DFT results

r²SCAN predicts that Pb2STe in No. 70 (I-4m2 ordering) has an energy relative to the I41/amd order of 0.000 meV/atom.